Relaxed structures from a DFT study of CH2 adsorbed on Si-terminated CoSi2(111) precovered with 5.4 CH3 per nm²

They can include metastable forms and reference structures, such as a clean host or a free molecule. Learned potentials proposed many of the starting structures, and made any amorphous part.

A slab (C7Co36H20Si72), relaxed in rev-vdW-DF2 with the first 54 atoms held:
135
Lattice="11.3475 0 0 -5.6737 9.8272 0 0 0 25" pbc="T T F"
Si 0 2.184 6
Si 3.783 2.184 6
Si 7.565 2.184 6
Si -1.891 5.46 6
Si 1.891 5.46 6
Si 5.674 5.46 6
Si -3.782 8.735 6
Si 0 8.735 6
Si 3.783 8.735 6
Co 1.891 1.092 6.772
Co 5.674 1.092 6.772
Co 9.456 1.092 6.772
Co 0 4.368 6.772
Co 3.783 4.368 6.772
Co 7.565 4.368 6.772
Co -1.891 7.643 6.772
Co 1.891 7.643 6.772
Co 5.674 7.643 6.772
Si 0 0 7.544
Si 3.783 0 7.544
Si 7.565 0 7.544
Si -1.891 3.276 7.544
Si 1.891 3.276 7.544
Si 5.674 3.276 7.544
Si -3.783 6.552 7.544
Si 0 6.552 7.544
Si 3.783 6.552 7.544
Si 1.891 1.092 9.088
Si 5.674 1.092 9.088
Si 9.456 1.092 9.088
Si 0 4.368 9.088
Si 3.783 4.368 9.088
Si 7.565 4.368 9.088
Si -1.891 7.643 9.088
Si 1.891 7.643 9.088
Si 5.674 7.643 9.088
Co 0 0 9.861
Co 3.783 0 9.861
Co 7.565 0 9.861
Co -1.891 3.276 9.861
Co 1.891 3.276 9.861
Co 5.674 3.276 9.861
Co -3.783 6.552 9.861
Co 0 6.552 9.861
Co 3.783 6.552 9.861
Si 0 2.184 10.633
Si 3.783 2.184 10.633
Si 7.565 2.184 10.633
Si -1.891 5.46 10.633
Si 1.891 5.46 10.633
Si 5.674 5.46 10.633
Si -3.782 8.735 10.633
Si 0 8.735 10.633
Si 3.783 8.735 10.633
Si 0.013 0.041 12.139
Si 0.013 6.527 12.13
Si -3.77 6.575 12.131
Si 3.79 6.571 12.138
Si 3.809 0.041 12.152
Si 7.572 0.039 12.162
Si -1.897 3.29 12.151
Si 1.93 3.283 12.154
Si 5.689 3.284 12.153
Co 0.014 8.735 12.879
Co 0.01 2.234 13.028
Co -1.894 5.495 13.026
Co 1.915 5.484 13.02
Co 5.684 5.51 13.011
Co -3.768 8.801 12.995
Co 3.788 8.795 12.995
Co 3.85 2.19 13.092
Co 7.537 2.201 13.074
Si -1.873 7.679 13.497
Si 1.886 7.665 13.517
Si 5.681 7.686 13.502
Si 1.903 1.133 13.562
Si 9.468 1.13 13.57
Si 0.007 4.401 13.554
Si 3.794 4.386 13.564
Si 7.572 4.393 13.555
Si 5.696 0.97 13.741
Si -3.793 7.967 15.227
Si 3.815 7.98 15.242
Si 0 8.174 15.193
Si 0.04 1.429 15.33
Si 3.813 1.438 15.345
Si 7.586 1.463 15.328
Si 1.898 4.75 15.338
Si 5.689 4.742 15.268
Si -1.863 4.761 15.333
Co 1.941 0.3 15.64
Co 0.012 3.607 15.639
Co 5.682 6.881 15.585
Co -1.843 6.954 15.608
Co 1.868 6.951 15.648
Co 9.473 0.318 15.67
Co 3.805 3.623 15.688
Co 7.583 3.638 15.677
Co 5.731 0.428 16.175
Si 1.961 9.071 16.531
Si 1.899 2.523 16.64
Si 9.486 2.539 16.638
Si 5.7 2.67 16.579
Si 0.004 5.845 16.627
Si 3.795 5.831 16.622
Si 7.586 5.841 16.616
Si 5.709 9.05 16.614
Si -1.963 9.016 16.658
C -0.888 9.68 17.973
C 1.922 2.532 18.541
C 9.367 2.525 18.533
C 0.015 5.884 18.529
C 3.774 5.87 18.52
C 7.63 5.91 18.511
C 5.711 9.096 18.514
H 4.426 0.695 18.574
H -0.279 8.99 18.566
H 8.598 1.796 18.835
H 10.936 0.206 18.87
H 1.306 1.711 18.934
H 2.95 2.404 18.909
H 1.524 3.48 18.929
H 9.066 3.513 18.905
H -0.518 5.015 18.942
H 3.101 5.093 18.909
H 6.902 5.202 18.935
H -2.718 5.647 18.883
H 4.782 5.676 18.915
H 1.043 5.877 18.914
H -0.48 6.8 18.883
H 3.427 6.848 18.885
H -3.956 6.922 18.866
H 5.117 8.263 18.916
H -4.611 9.026 18.906
H -1.024 2.253 19

A slab (C7Co36H20Si72), relaxed in rev-vdW-DF2 with the first 54 atoms held:
135
Lattice="11.3475 0 0 -5.6737 9.8272 0 0 0 25" pbc="T T F"
Si 0 2.184 6
Si 3.783 2.184 6
Si 7.565 2.184 6
Si -1.891 5.46 6
Si 1.891 5.46 6
Si 5.674 5.46 6
Si -3.782 8.735 6
Si 0 8.735 6
Si 3.783 8.735 6
Co 1.891 1.092 6.772
Co 5.674 1.092 6.772
Co 9.456 1.092 6.772
Co 0 4.368 6.772
Co 3.783 4.368 6.772
Co 7.565 4.368 6.772
Co -1.891 7.643 6.772
Co 1.891 7.643 6.772
Co 5.674 7.643 6.772
Si 0 0 7.544
Si 3.783 0 7.544
Si 7.565 0 7.544
Si -1.891 3.276 7.544
Si 1.891 3.276 7.544
Si 5.674 3.276 7.544
Si -3.783 6.552 7.544
Si 0 6.552 7.544
Si 3.783 6.552 7.544
Si 1.891 1.092 9.088
Si 5.674 1.092 9.088
Si 9.456 1.092 9.088
Si 0 4.368 9.088
Si 3.783 4.368 9.088
Si 7.565 4.368 9.088
Si -1.891 7.643 9.088
Si 1.891 7.643 9.088
Si 5.674 7.643 9.088
Co 0 0 9.861
Co 3.783 0 9.861
Co 7.565 0 9.861
Co -1.891 3.276 9.861
Co 1.891 3.276 9.861
Co 5.674 3.276 9.861
Co -3.783 6.552 9.861
Co 0 6.552 9.861
Co 3.783 6.552 9.861
Si 0 2.184 10.633
Si 3.783 2.184 10.633
Si 7.565 2.184 10.633
Si -1.891 5.46 10.633
Si 1.891 5.46 10.633
Si 5.674 5.46 10.633
Si -3.782 8.735 10.633
Si 0 8.735 10.633
Si 3.783 8.735 10.633
Si 0.014 0.041 12.139
Si 0.012 6.526 12.13
Si -3.77 6.574 12.132
Si 3.79 6.571 12.138
Si 3.809 0.04 12.152
Si 7.572 0.038 12.161
Si -1.898 3.291 12.152
Si 1.93 3.283 12.154
Si 5.688 3.284 12.153
Co 0.014 8.735 12.878
Co 0.011 2.234 13.027
Co -1.894 5.494 13.027
Co 1.915 5.484 13.02
Co 5.683 5.51 13.012
Co -3.768 8.8 12.995
Co 3.788 8.796 12.994
Co 3.849 2.19 13.093
Co 7.535 2.201 13.073
Si -1.873 7.678 13.496
Si 1.887 7.664 13.515
Si 5.681 7.686 13.501
Si 1.903 1.132 13.562
Si 9.467 1.132 13.567
Si 0.007 4.401 13.555
Si 3.794 4.386 13.563
Si 7.572 4.392 13.559
Si 5.695 0.97 13.741
Si -3.793 7.963 15.228
Si 3.816 7.98 15.239
Si 0.001 8.172 15.192
Si 0.04 1.428 15.327
Si 3.812 1.435 15.346
Si 7.584 1.465 15.327
Si 1.896 4.749 15.338
Si 5.685 4.74 15.27
Si -1.866 4.758 15.337
Co 1.939 0.296 15.638
Co 0.01 3.606 15.64
Co 5.681 6.881 15.585
Co -1.84 6.952 15.608
Co 1.871 6.951 15.645
Co 9.471 0.319 15.664
Co 3.801 3.62 15.687
Co 7.579 3.639 15.685
Co 5.732 0.424 16.174
Si 1.963 9.072 16.528
Si 1.897 2.521 16.64
Si 9.486 2.533 16.639
Si 5.695 2.666 16.581
Si 0.004 5.845 16.626
Si 3.792 5.832 16.621
Si 7.583 5.841 16.619
Si 5.707 9.051 16.612
Si -1.964 9.015 16.657
C -0.878 9.66 17.972
C 1.947 2.525 18.541
C 9.399 2.48 18.534
C 0.029 5.875 18.528
C 3.764 5.889 18.517
C 7.617 5.909 18.516
C 5.716 9.114 18.51
H 4.464 0.678 18.584
H -0.286 8.947 18.555
H 8.386 2.172 18.84
H 0.408 0.264 18.852
H 2.503 1.644 18.897
H 10.118 1.753 18.935
H 2.459 3.424 18.908
H 0.606 5.028 18.925
H 8.234 5.092 18.914
H 4.511 5.194 18.93
H 2.774 5.604 18.898
H -0.993 5.82 18.929
H 6.602 5.8 18.922
H 0.489 6.809 18.883
H -3.308 6.865 18.864
H 3.986 6.905 18.872
H 6.384 8.342 18.916
H 4.703 8.961 18.911
H 0.934 2.5 18.968
H -1.727 3.465 18.971

A slab (C7Co36H20Si72), relaxed in rev-vdW-DF2 with the first 54 atoms held:
135
Lattice="11.3475 0 0 -5.6737 9.8272 0 0 0 25" pbc="T T F"
Si 0 2.184 6
Si 3.783 2.184 6
Si 7.565 2.184 6
Si -1.891 5.46 6
Si 1.891 5.46 6
Si 5.674 5.46 6
Si -3.782 8.735 6
Si 0 8.735 6
Si 3.783 8.735 6
Co 1.891 1.092 6.772
Co 5.674 1.092 6.772
Co 9.456 1.092 6.772
Co 0 4.368 6.772
Co 3.783 4.368 6.772
Co 7.565 4.368 6.772
Co -1.891 7.643 6.772
Co 1.891 7.643 6.772
Co 5.674 7.643 6.772
Si 0 0 7.544
Si 3.783 0 7.544
Si 7.565 0 7.544
Si -1.891 3.276 7.544
Si 1.891 3.276 7.544
Si 5.674 3.276 7.544
Si -3.783 6.552 7.544
Si 0 6.552 7.544
Si 3.783 6.552 7.544
Si 1.891 1.092 9.088
Si 5.674 1.092 9.088
Si 9.456 1.092 9.088
Si 0 4.368 9.088
Si 3.783 4.368 9.088
Si 7.565 4.368 9.088
Si -1.891 7.643 9.088
Si 1.891 7.643 9.088
Si 5.674 7.643 9.088
Co 0 0 9.861
Co 3.783 0 9.861
Co 7.565 0 9.861
Co -1.891 3.276 9.861
Co 1.891 3.276 9.861
Co 5.674 3.276 9.861
Co -3.783 6.552 9.861
Co 0 6.552 9.861
Co 3.783 6.552 9.861
Si 0 2.184 10.633
Si 3.783 2.184 10.633
Si 7.565 2.184 10.633
Si -1.891 5.46 10.633
Si 1.891 5.46 10.633
Si 5.674 5.46 10.633
Si -3.782 8.735 10.633
Si 0 8.735 10.633
Si 3.783 8.735 10.633
Si 0.011 0.023 12.136
Si 3.792 0.019 12.132
Si 1.903 3.312 12.15
Si -3.769 6.545 12.145
Si -0.005 6.56 12.149
Si 3.817 6.561 12.148
Si 1.908 9.814 12.135
Si -1.885 3.326 12.157
Si 5.701 3.322 12.153
Co 7.581 2.2 12.906
Co 0.006 2.243 12.995
Co 3.795 2.234 12.994
Co 1.907 5.507 13.007
Co -3.773 8.776 12.993
Co 0.005 8.77 13.007
Co 3.804 8.768 13.009
Co -1.912 5.481 13.087
Co 5.72 5.473 13.089
Si 1.884 1.117 13.519
Si 5.695 1.122 13.493
Si 9.46 1.121 13.515
Si -1.894 7.667 13.531
Si 1.902 7.665 13.542
Si 5.697 7.663 13.531
Si 0.007 4.409 13.578
Si 3.793 4.399 13.569
Si 7.587 4.295 13.714
Si -0.021 1.449 15.247
Si 3.777 1.399 15.189
Si 7.583 1.561 15.191
Si 1.919 4.758 15.285
Si -3.769 8.001 15.306
Si -0.009 7.995 15.275
Si 3.833 7.995 15.28
Si -1.911 4.709 15.42
Si 5.707 4.706 15.359
Co 1.88 0.344 15.632
Co 5.709 0.359 15.609
Co 9.439 0.352 15.635
Co -1.876 6.896 15.624
Co 5.696 6.878 15.622
Co 0.031 3.62 15.679
Co 3.795 3.571 15.678
Co 1.914 6.932 15.67
Co 7.582 3.63 16.038
Si 1.908 2.522 16.439
Si 1.902 9.131 16.422
Si 5.587 2.453 16.599
Si 0.019 5.817 16.639
Si 3.805 5.798 16.631
Si -1.875 9.096 16.602
Si 5.676 9.078 16.622
Si 9.534 2.503 16.715
Si 7.588 5.9 16.729
C 6.735 3.045 17.875
H 7.284 2.273 18.424
H 6.437 3.866 18.533
C 3.774 5.783 18.526
C 0.067 5.89 18.536
C 5.641 9.136 18.52
C -1.803 9.356 18.482
C 9.835 2.466 18.596
C 7.664 6.112 18.619
H 4.065 0.597 18.673
H -0.44 2.313 18.782
H 0.346 0.276 18.879
H 0.711 5.089 18.928
H 4.651 5.247 18.917
H 2.873 5.261 18.878
H 3.768 6.807 18.928
H 0.471 6.859 18.867
H -3.197 7.061 18.877
H 6.267 8.339 18.942
H -0.983 8.772 18.927
H 4.61 9.006 18.883
H -1.805 3.429 19.04
H -0.939 5.763 18.959
H -2.749 9.09 18.973
H 9.271 1.663 19.092
H 8.251 5.293 19.058
H 6.663 6.096 19.073

A slab (C7Co36H20Si72), relaxed in rev-vdW-DF2 with the first 54 atoms held:
135
Lattice="11.3475 0 0 -5.6737 9.8272 0 0 0 25" pbc="T T F"
Si 0 2.184 6
Si 3.783 2.184 6
Si 7.565 2.184 6
Si -1.891 5.46 6
Si 1.891 5.46 6
Si 5.674 5.46 6
Si -3.782 8.735 6
Si 0 8.735 6
Si 3.783 8.735 6
Co 1.891 1.092 6.772
Co 5.674 1.092 6.772
Co 9.456 1.092 6.772
Co 0 4.368 6.772
Co 3.783 4.368 6.772
Co 7.565 4.368 6.772
Co -1.891 7.643 6.772
Co 1.891 7.643 6.772
Co 5.674 7.643 6.772
Si 0 0 7.544
Si 3.783 0 7.544
Si 7.565 0 7.544
Si -1.891 3.276 7.544
Si 1.891 3.276 7.544
Si 5.674 3.276 7.544
Si -3.783 6.552 7.544
Si 0 6.552 7.544
Si 3.783 6.552 7.544
Si 1.891 1.092 9.088
Si 5.674 1.092 9.088
Si 9.456 1.092 9.088
Si 0 4.368 9.088
Si 3.783 4.368 9.088
Si 7.565 4.368 9.088
Si -1.891 7.643 9.088
Si 1.891 7.643 9.088
Si 5.674 7.643 9.088
Co 0 0 9.861
Co 3.783 0 9.861
Co 7.565 0 9.861
Co -1.891 3.276 9.861
Co 1.891 3.276 9.861
Co 5.674 3.276 9.861
Co -3.783 6.552 9.861
Co 0 6.552 9.861
Co 3.783 6.552 9.861
Si 0 2.184 10.633
Si 3.783 2.184 10.633
Si 7.565 2.184 10.633
Si -1.891 5.46 10.633
Si 1.891 5.46 10.633
Si 5.674 5.46 10.633
Si -3.782 8.735 10.633
Si 0 8.735 10.633
Si 3.783 8.735 10.633
Si 0.014 0.036 12.144
Si 5.687 3.275 12.143
Si 0.017 6.529 12.136
Si -3.769 6.576 12.132
Si 3.792 6.576 12.139
Si 3.813 0.046 12.153
Si 7.57 0.046 12.164
Si 1.93 3.273 12.155
Si 9.448 3.281 12.153
Co 0.016 8.736 12.877
Co 0.009 2.222 13.026
Co -1.887 5.49 13.006
Co 1.914 5.482 13
Co 5.685 5.512 13.002
Co -3.763 8.799 13.001
Co 3.784 8.797 13.001
Co 3.851 2.192 13.108
Co 7.528 2.205 13.091
Si 0.011 4.385 13.549
Si 3.806 4.388 13.536
Si 7.564 4.395 13.533
Si -1.873 7.676 13.498
Si 1.889 7.664 13.528
Si 5.68 7.685 13.511
Si 1.905 1.131 13.577
Si 9.458 1.135 13.584
Si 5.692 0.976 13.751
Si -3.807 7.981 15.236
Si 3.824 7.998 15.249
Si -0.004 8.179 15.156
Si 0.039 1.463 15.344
Si -1.901 4.744 15.276
Si 1.941 4.749 15.285
Si 5.689 4.721 15.316
Si 3.839 1.451 15.393
Si 7.549 1.476 15.384
Co 3.804 3.627 15.633
Co 7.583 3.642 15.632
Co -1.85 6.94 15.622
Co 5.678 6.875 15.596
Co 1.941 0.319 15.662
Co 9.468 0.342 15.686
Co 0.021 3.665 15.684
Co 1.874 6.951 15.681
Co 5.72 0.394 16.146
Si 0.006 5.876 16.416
Si 1.955 9.086 16.526
Si 1.92 2.539 16.639
Si 9.476 2.554 16.64
Si 3.795 5.83 16.624
Si 7.588 5.841 16.613
Si -1.96 9.02 16.641
Si 5.703 9.064 16.617
Si 5.702 2.656 16.77
C -0.826 9.584 17.953
C 1.924 2.573 18.538
C 9.484 2.559 18.537
C 3.669 5.982 18.511
C 7.738 6.016 18.5
H -0.253 8.807 18.477
C 5.71 9.117 18.518
H 4.551 0.565 18.626
C 5.719 2.915 18.655
H -3.195 7.008 18.738
H 2.681 5.634 18.849
H 3.766 7.04 18.794
H 0.483 0.23 18.867
H 2.583 1.783 18.93
H 10.184 1.802 18.917
H 8.482 2.32 18.921
H 0.914 2.418 18.939
H -1.557 3.543 18.922
H 2.286 3.546 18.899
H 6.158 3.887 18.908
H -2.916 5.26 18.895
H 6.309 8.288 18.92
H 4.687 9.043 18.915
H 4.449 5.404 19.027
H 6.767 5.911 19.007
H 6.32 2.125 19.129
H 4.702 2.871 19.069

A slab (C6Co36H18Si72), relaxed in rev-vdW-DF2 with the first 54 atoms held:
132
Lattice="11.3475 0 0 -5.6737 9.8272 0 0 0 25" pbc="T T F"
Si 0 2.184 6
Si 3.783 2.184 6
Si 7.565 2.184 6
Si -1.891 5.46 6
Si 1.891 5.46 6
Si 5.674 5.46 6
Si -3.782 8.735 6
Si 0 8.735 6
Si 3.783 8.735 6
Co 1.891 1.092 6.772
Co 5.674 1.092 6.772
Co 9.456 1.092 6.772
Co 0 4.368 6.772
Co 3.783 4.368 6.772
Co 7.565 4.368 6.772
Co -1.891 7.643 6.772
Co 1.891 7.643 6.772
Co 5.674 7.643 6.772
Si 0 0 7.544
Si 3.783 0 7.544
Si 7.565 0 7.544
Si -1.891 3.276 7.544
Si 1.891 3.276 7.544
Si 5.674 3.276 7.544
Si -3.783 6.552 7.544
Si 0 6.552 7.544
Si 3.783 6.552 7.544
Si 1.891 1.092 9.088
Si 5.674 1.092 9.088
Si 9.456 1.092 9.088
Si 0 4.368 9.088
Si 3.783 4.368 9.088
Si 7.565 4.368 9.088
Si -1.891 7.643 9.088
Si 1.891 7.643 9.088
Si 5.674 7.643 9.088
Co 0 0 9.861
Co 3.783 0 9.861
Co 7.565 0 9.861
Co -1.891 3.276 9.861
Co 1.891 3.276 9.861
Co 5.674 3.276 9.861
Co -3.783 6.552 9.861
Co 0 6.552 9.861
Co 3.783 6.552 9.861
Si 0 2.184 10.633
Si 3.783 2.184 10.633
Si 7.565 2.184 10.633
Si -1.891 5.46 10.633
Si 1.891 5.46 10.633
Si 5.674 5.46 10.633
Si -3.782 8.735 10.633
Si 0 8.735 10.633
Si 3.783 8.735 10.633
Si 0.015 0.041 12.139
Si -1.889 3.29 12.149
Si 1.917 3.288 12.149
Si 0.013 6.531 12.13
Si -3.767 6.569 12.135
Si 3.795 6.568 12.135
Si 3.803 0.038 12.157
Si 7.577 0.039 12.158
Si 5.688 3.288 12.154
Co 0.015 8.744 12.896
Co 0.012 2.228 13.041
Co -1.889 5.49 13.021
Co 1.913 5.489 13.02
Co 5.685 5.509 13.018
Co -3.766 8.792 12.989
Co 3.794 8.793 12.989
Co 3.822 2.207 13.057
Co 7.55 2.21 13.057
Si -1.875 7.668 13.509
Si 1.898 7.667 13.506
Si 5.684 7.684 13.502
Si 1.899 1.124 13.57
Si 9.469 1.124 13.571
Si 0.01 4.398 13.555
Si 3.794 4.391 13.558
Si 7.574 4.394 13.556
Si 5.686 1.025 13.668
Si -3.784 7.977 15.245
Si 3.818 7.977 15.243
Si 0.015 8.08 15.188
Si 0.014 1.432 15.339
Si 3.783 1.453 15.303
Si 7.593 1.452 15.303
Si -1.871 4.734 15.329
Si 1.901 4.733 15.328
Si 5.687 4.731 15.279
Co 0.015 3.606 15.642
Co -1.858 6.924 15.627
Co 1.891 6.923 15.622
Co 5.69 6.878 15.582
Co 1.916 0.308 15.675
Co 9.459 0.307 15.677
Co 3.803 3.619 15.681
Co 7.572 3.618 15.673
Co 5.689 0.384 15.965
Si 5.689 2.598 16.548
Si -1.892 9.067 16.521
Si 1.921 9.063 16.516
Si 1.897 2.524 16.646
Si 9.476 2.531 16.643
Si 0.017 5.824 16.617
Si 3.798 5.821 16.62
Si 7.578 5.822 16.619
Si 5.689 9.042 16.623
C 1.958 2.48 18.543
C 9.378 2.54 18.539
C 0.054 5.938 18.511
C 3.788 5.871 18.518
C 7.601 5.884 18.515
C 5.681 9.093 18.522
H -0.194 6.967 18.817
H 10.937 0.22 18.87
H 1.244 1.741 18.93
H 8.626 1.803 18.864
H 2.97 2.194 18.87
H 9.064 3.53 18.897
H 3.171 5.054 18.915
H 6.914 5.132 18.931
H -2.737 5.686 18.898
H 1.055 5.698 18.894
H 4.807 5.747 18.909
H 3.378 6.827 18.878
H 7.295 6.879 18.867
H 5.053 8.285 18.922
H -4.647 8.988 18.921
H -1.001 2.296 18.998
H 1.705 3.461 18.971
H -0.667 5.247 18.97
